Pt2Cu3 (P42/m) was studied in MEAM (force field) (remark: without LO-TO splitting), where its highest zone-center phonon frequency equals 196 cm⁻¹.
Within DFT-PBEsol, CaBi2F8 (I4/mmm) (remark: without LO-TO splitting) is found to have a highest zone-center phonon frequency of 430 cm⁻¹.
Cr4Fe5 (I4/mmm) was studied in PET-OMat-S (machine-learned potential) (remark: without LO-TO splitting), where its highest zone-center phonon frequency equals 315 cm⁻¹.
Ge3Te4 (C2/m) was studied in DFT-PBEsol (remark: without LO-TO splitting), where its highest zone-center phonon frequency equals 205 cm⁻¹.
Within SevenNet-l3i5 (machine-learned potential), BaSr2FeO5 (Immm) (remark: without LO-TO splitting) is found to have a highest zone-center phonon frequency of 507 cm⁻¹.
Within MACE-MPA-0 (machine-learned potential), Al3PAs2 (C2) (remark: without LO-TO splitting) is found to have a highest zone-center phonon frequency of 388 cm⁻¹.
Sc3Ir2Cu (Cmmm) was studied in PET-OMat-S (machine-learned potential) (remark: without LO-TO splitting), where its highest zone-center phonon frequency equals 262 cm⁻¹.
In2SSeTe (Cm) was studied in rVV10 (remark: without LO-TO splitting), where its highest zone-center phonon frequency equals 233 cm⁻¹.
Ga2TeS (C2/m) was studied in PET-OMAD-S+D3(BJ) (machine-learned potential) (remark: without LO-TO splitting), where its highest zone-center phonon frequency equals 334 cm⁻¹.
LaV6Sn6 (P6/mmm) was studied in SevenNet-l3i5 (machine-learned potential) (remark: without LO-TO splitting), where its highest zone-center phonon frequency equals 228 cm⁻¹.
CaInAs (P4/nmm) was studied in PET-OMAD-S (machine-learned potential) (remark: without LO-TO splitting), where its highest zone-center phonon frequency equals 218 cm⁻¹.
Zr2Ti3Si4 (P21/c) was studied in MACE-MPA-0 (machine-learned potential) (remark: without LO-TO splitting), where its highest zone-center phonon frequency equals 426 cm⁻¹.
WMoCrC3 (P3m1) was studied in DFT-PBEsol (remark: without LO-TO splitting), where its highest zone-center phonon frequency equals 736 cm⁻¹.
PbSnSSe (Cm) was studied in DFT-PBEsol (remark: without LO-TO splitting), where its highest zone-center phonon frequency equals 244 cm⁻¹.
La4Sn2O (I4/mmm) was studied in MACE-MPA-0 (machine-learned potential) (remark: without LO-TO splitting), where its highest zone-center phonon frequency equals 283 cm⁻¹.
Ti4AuZn (P4/mmm) was studied in DFT-PBEsol (remark: without LO-TO splitting), where its highest zone-center phonon frequency equals 297 cm⁻¹.
TaNbW2 (Fm-3m) was studied in DFT-PBEsol (remark: without LO-TO splitting), where its highest zone-center phonon frequency equals 235 cm⁻¹.
Within rVV10, SnZnTe2 (P63mc) (remark: without LO-TO splitting) is found to have a highest zone-center phonon frequency of 187 cm⁻¹.
SrScIn (P4/nmm) was studied in DFT-PBEsol (remark: without LO-TO splitting), where its highest zone-center phonon frequency equals 190 cm⁻¹.
Sb2S2Te (R-3m) was studied in rev-vdW-DF2 (remark: without LO-TO splitting), where its highest zone-center phonon frequency equals 249 cm⁻¹.
B5N4P (I-4) was studied in PET-OMAD-S (machine-learned potential) (remark: without LO-TO splitting), where its highest zone-center phonon frequency equals 1082 cm⁻¹.
Within DFT-PBEsol, Sc3AuO6 (P-1) (remark: without LO-TO splitting) is found to have a highest zone-center phonon frequency of 676 cm⁻¹.
Sc2PdAg (P4/mmm) was studied in PET-MAD-S 1.6 (machine-learned potential) (remark: without LO-TO splitting), where its highest zone-center phonon frequency equals 233 cm⁻¹.
Within MACE-MPA-0 (machine-learned potential), NaTl2CrCl6 (P-3m1) (remark: without LO-TO splitting) is found to have a highest zone-center phonon frequency of 304 cm⁻¹.